Computed values

| formula | case | functional | wire grid's extinction ratio at 285 nm [dB] | wire grid's transmittance at 285 nm [%] |
|---|---|---|---|---|
| brannerite-type V2CoO6 | gap: HSE06, wavelength: 285, period: 115, width: 34, height: 172 | Meep, on r²SCAN+U with the gap of HSE06 | 28.4 | 39 |